Computed values

one-shot HSE06 on r²SCAN+rVV10 orbitals and geometries gives a free-standing (100) slab of polar orthorhombic (Pca21) ZrO2 with 8 cation layers (polar axis c, with 2 × (O replaced by 2 F) on each face per 26 Å² cell) (remark: not checked against measurements; the k-mesh can miss a band edge) a VBM depth below the mean vacuum level of the two faces of 10.20 eV, an E_ea averaged over the two sides of 4.49 eV and a computed bandgap energy (counting any surface states) of 5.71 eV.

one-shot HSE06 on r²SCAN+rVV10 orbitals and geometries predicts that a freestanding (010)-oriented monoclinic Hf0.5Zr0.5O2 (P21/c) thin film with a thickness of 6 cation layers (Hf and Zr in alternate planes, with 1 × (O replaced by NH) on each face per 27 Å² cell) (remark: this method missed its lab check; sensitive to the arrangement of H; the k-mesh can miss a band edge) has an IP (bulk VBM, average of both sides) of 7.76 eV.